Calculated properties

Calculations on ScZrRuRh (P4mm) with r2SCAN yield a nearest-neighbour bond length d(Zr–Ru) of 2.78 Å, a nearest-neighbour bond length d(Sc–Ru) of 2.81 Å and a nearest-neighbour bond length d(Zr–Rh) of 2.82 Å. Calculations on ScNiRhPt (#47) with r2SCAN yield a nearest-neighbour bond length d(Ni–Pt) of 2.69 Å and a nearest-neighbour bond length d(Sc–Rh) of 2.69 Å. With r2SCAN, we obtain for Sc8Ru2Al (Imm2) a nearest-neighbour bond length d(Sc–Ru) of 2.57 Å and a nearest-neighbour bond length d(Sc–Al) of 2.79 Å. With r2SCAN, we obtain for MgPdAgIn (F-43m) a nearest-neighbour bond length d(Mg–Ag) of 2.84 Å, a nearest-neighbour bond length d(Mg–Pd) of 2.84 Å and a nearest-neighbour bond length d(Pd–In) of 2.84 Å. With r2SCAN, we obtain for ordered YMg0.5Zn3.5 (#115) a shortest Zn–Zn distance of 2.41 Å, a nearest-neighbour bond length d(Mg–Zn) of 2.64 Å and a nearest-neighbour bond length d(Y–Zn) of 3.11 Å. With r2SCAN+rVV10, we obtain for C11H16Cl3N3OV (#4) a nearest-neighbour bond length d(V–Cl) of 2.35 Å. Calculations on Rh2PtCu (#119) with r2SCAN yield a nearest-neighbour bond length d(Rh–Cu) of 2.68 Å, a nearest-neighbour bond length d(Rh–Pt) of 2.68 Å and a shortest Rh–Rh distance of 2.68 Å. Calculations on In2TeCl (#59) with r2SCAN+rVV10 yield a nearest-neighbour bond length d(In–Te) of 2.98 Å and a nearest-neighbour bond length d(In–Cl) of 2.99 Å.